Calculated properties

Calculations on Zr3HgAl (Cmmm) with r2SCAN with the coupling to phonons yield an electronic specific heat coefficient γ calculated with r2SCAN of 11.64 mJ/(mol K²).
With r2SCAN with the coupling to phonons, we obtain for ZrBeB (Pmma) an electronic specific heat coefficient γ calculated with r2SCAN of 2.70 mJ/(mol K²).
With r2SCAN with the coupling to phonons, we obtain for Ag3Ga (Pmmn) an electronic specific heat coefficient γ calculated with r2SCAN of 4.10 mJ/(mol K²).
With r2SCAN with the coupling to phonons, we obtain for NaPb7S8 (P4/mmm) an electronic specific heat coefficient γ calculated with r2SCAN of 21.05 mJ/(mol K²).
With r2SCAN with the coupling to phonons, we obtain for Ra2CuCd (R3m) an electronic specific heat coefficient γ calculated with r2SCAN of 8.82 mJ/(mol K²).
With r2SCAN with the coupling to phonons, we obtain for D023 hafnium trialuminide an electronic specific heat coefficient γ calculated with r2SCAN of 3.02 mJ/(mol K²).
Calculations on TiGa2Si (I4/mmm) with r2SCAN with the coupling to phonons yield an electronic specific heat coefficient γ calculated with r2SCAN of 7.95 mJ/(mol K²).
With r2SCAN with the coupling to phonons, we obtain for ZrTiN2 (R-3m) an electronic specific heat coefficient γ calculated with r2SCAN of 6.63 mJ/(mol K²).
With r2SCAN with the coupling to phonons, we obtain for NaCuH3 (I4/mmm) an electronic specific heat coefficient γ calculated with r2SCAN of 1.80 mJ/(mol K²).
Calculations on La2CH (R-3m) with r2SCAN with the coupling to phonons yield an electronic specific heat coefficient γ calculated with r2SCAN of 6.37 mJ/(mol K²).
Calculations on Re3Pd (P63/mmc) with r2SCAN with the coupling to phonons yield an electronic specific heat coefficient γ calculated with r2SCAN of 3.91 mJ/(mol K²).
Calculations on LaOs2B2 (Fddd) with r2SCAN with the coupling to phonons yield an electronic specific heat coefficient γ calculated with r2SCAN of 4.50 mJ/(mol K²).